Computed values

According to r2SCAN+rVV10, α-quartz SiO2(0001) with 9.7 nm⁻² geminal silanols, after F substitution of 3.5 nm⁻² OH (cell area 1.44 nm²) has an E_vac(modified) − E_vac(unmodified), each relative to the potential deep in the slab of 0.19 eV. At the harmonic transition-state theory on RPBE//rev-vdW-DF2 level, the reaction Ni(CO)4* → Ni(CO)3* + CO* on Al/Ni-terminated NiAl(110) precovered with 4.3 CO per nm² (A = 0.94 nm²) (remark: an adsorbed state may be short-lived; it may split as it lands; may be too fast, as any rise to the separated fragments isn't counted; the reactant is unbound in this method, so this means little) shows a log10 of the forward rate coefficient in s⁻¹ at 200 °C of 12.0, a log10 of the forward rate coefficient in s⁻¹ at 300 °C of 12.1 and a log10 of the forward rate coefficient in s⁻¹ at 400 °C of 12.3. According to transition-state theory on RPBE//r2SCAN+rVV10, the reaction SiH3CH3(g) → SiH2CH3* + H* (dissociative adsorption) at the two atoms of one dimer (bare Si and bare Si) on 2×1-reconstructed clean Si(001) (surface supercell of 2.36 nm²) (remark: r2SCAN+rVV10 missed its lab check on barriers) has a log10 of the number of barrier crossings per second per free site from the gas at 1 Torr, 400 °C of -0.7, a log10 of the number of barrier crossings per second per free site from the gas at 1 Torr, 600 °C of 0.0, a log10 of the number of barrier crossings per second per free site from the gas at 1 Torr, 800 °C of 0.4 and a log10 of the number of barrier crossings per second per free site from the gas at 1 Torr, 1000 °C of 0.7. According to r2SCAN meta-GGA, an O atom (bonded to 3 In and 1 Zn; 2.74 Å from the defect) at interstitial H (charge -1; as a hydroxyl; nearest metals Ga at 2.4 Å, Zn at 2.6 Å, In at 2.7 Å, Ga at 2.8 Å and In at 2.9 Å) in amorphous In-Ga-Zn oxide (In:Ga:Zn = 3:2:1) (remark: such values missed their lab check; a learned potential made the glass; it may ionize in a larger cell; metals trap two of the electrons, and in HSE06 such forms are almost never as stable as charge +1) has an oxygen-17 quadrupolar coupling C_Q of 1.32 MHz and an asymmetry ηQ of the quadrupole coupling tensor of 0.56. According to ωB97M-V//PBE0-D3(BJ), the gas-phase reaction GeF4(SMe2) → GeF4 + Me2S (remark: not checked against measurements) has a DH_298 (bond dissociation enthalpy) of 43.9 kJ mol⁻¹, a reaction Gibbs energy, ΔrG, at T = 298 K and p = 1 bar of 0.0 kJ mol⁻¹, a reaction Gibbs energy, ΔrG, at T = 500 K and p = 1 bar of -31 kJ mol⁻¹ and a reaction Gibbs energy, ΔrG, at T = 700 K and p = 1 bar of -61 kJ mol⁻¹. At the ωB97X-D3(BJ) level, gas-phase ligand exchange between AlH(CH3)2 and Al(C2H5)3 to form AlH(C2H5)(CH3) and Al(C2H5)2(CH3) shows an entropy of reaction at 298 K and 1 bar of 18.4 J/(mol K) and a zero-point energy difference (products minus reactants) of 0.4 kJ mol⁻¹. At the RPBE ΔSCF on r2SCAN+rVV10 geometries level, a surface Co atom (bonded to 7 Si, and to Ga of the adsorbate; 0.6 Å below the adsorbate-free surface's top heavy atom) beside reacted GaEt3 (split into C4H10Ga (on Co and Si) and C2H5 (on Si)) on CoSi2(111) without adsorbates, its outer trilayer consisting of one Co plane between two Si planes (surface coverage 0.91 nm⁻²) (remark: its lab check passed, but had no case like this; its calibration, in a metal, may not carry over; other products may be lower) shows a Co 2p3/2 core-level binding energy relative to EF (calibrated against one experimental peak) of 778.38 eV. At the rev-vdW-DF2 on r2SCAN+rVV10 geometries level, Li adatom on a free-standing 1H-WS2 monolayer containing a single top-layer S vacancy (remark: not checked against measurements; the path crosses beside the opening) shows a penetration barrier from above, relative to the landing site of 5.33 eV and an out-of-plane diffusion barrier across the sheet from the bottom side, from the landing site of 5.13 eV. At the RPBE on rescaled r2SCAN geometries level, diffusion of interstitial fluorine in Al1 Co1 (space group Pm-3m) (remark: not checked against measurements; run without spin, though r2SCAN would give the crystal moments) shows a migration barrier for 3D diffusion without ZPE correction of 0.13 eV and an activation energy for three-dimensional migration including r2SCAN zero-point energy of 0.11 eV. At the DD-r2SCAN level, a chromium-for-lanthanum substitution in hexagonal La2O3 (most favourable atomic arrangement for each defect charge) (remark: the supercell may bias an open shell's anisotropy; not checked against measurements) shows a P_min (q = 0), lowest principal value of the elastic dipole tensor Pij (P > 0 for expansion) of -10.1 eV, an intermediate principal elastic dipole component, charge 0 (sign convention: positive = expansive) of -7.1 eV and a maximum eigenvalue of the elastic dipole tensor Pij for q = 0 (positive = expansive) of -0.1 eV. According to TASK, N vacancy in the vicinity of the a-Si3N4/a-Al2O3 interface (a-Si3N4 side, 0.2 Å from interface 2, local coordination 2 Al + 2 Si) (remark: one site in one model; the defect moves or rebonds away from this site; includes a wider rearrangement of the stack; not converged with the cell's size; the same calculation in HSE06 missed its lab check) has an effective correlation energy U (negative for negative-U behavior), charge state +2 of -1.90 eV. At the harmonic transition-state theory on optB88-vdW//rev-vdW-DF2 level, SiH2Cl(a) → SiH2(a) + Cl(a) on NiSi(111)-Ni/Si (remark: the same calculation in rev-vdW-DF2 missed its lab check on barriers) shows a log10 of the forward rate coefficient in s⁻¹ at 200 °C of 7.8, a log10 of the forward rate coefficient in s⁻¹ at 300 °C of 8.6, a log10 of the forward rate coefficient in s⁻¹ at 400 °C of 9.2 and a log10(k_rev/s⁻¹) at 300 °C, per site at unit coverages of 4.8. At the ωB97M-V//ωB97X-D3(BJ) level, the gas-phase dissociation Sn(SiMe3)Cl3 → SnCl3 + SiMe3 (remark: not checked against measurements) shows a bond dissociation energy at 0 K of 3.18 eV. According to RPBE ΔSCF on r2SCAN+rVV10 geometries, a C atom (in C6H19N2Si, which has no bond to the surface; bonded to 3 H and Si; C-Si 1.84 Å) of reacted SiMe2(NMe2)2 (turned into C6H19N2Si (with H from the slab, with no bond to the surface)) on TiN(111), with a full layer of O in the places of the next N, and H on one O in three (coverage 1.08 per nm²) (remark: its lab check passed, but had no case like this; an idealized termination; other products may be lower; the hole is probably overscreened in this small cell; a charge-transfer final state, so the main line may lie higher) has a C 1s core-level binding energy relative to EF (calibrated against one experimental peak) of 285.76 eV. According to transition-state theory on HSE06-D3(BJ)//r2SCAN+rVV10, the etch step (*Ge)2(*GeH)GeH + HCl(g) → (*Ge)2(*GeH)GeCl + H2(g) (HCl replacing H) on H-terminated Ge(100)-(2×1) (one H per dimer atom) (in-plane cell area of 1.28 nm²) (remark: r2SCAN+rVV10 missed its lab check on barriers) has a decadic logarithm of the barrier-crossing frequency per vacant site in s⁻¹ from the gas at 1 Torr and 25 °C of -12.6, a decadic logarithm of the barrier-crossing frequency per vacant site in s⁻¹ from the gas at 1 Torr and 250 °C of -5.5, a decadic logarithm of the barrier-crossing frequency per vacant site in s⁻¹ from the gas at 1 Torr and 600 °C of -1.6, a common logarithm of the rate coefficient in s⁻¹ for crossing the barrier from the adsorbed state at 25 °C of -7.4 and a common logarithm of the rate coefficient in s⁻¹ for crossing the barrier from the adsorbed state at 250 °C of 1.2. According to ωB97M(2) with measured sublimation enthalpies, the reaction Ru(C6H6)(chd)(g) + 5 H2(g) → Ru(s) + 6 C2H4(g) (chd: 1,3-cyclohexadiene) (remark: the same calculation in ωB97M-V missed its lab check) has a reaction enthalpy at 298 K of 1.09 eV.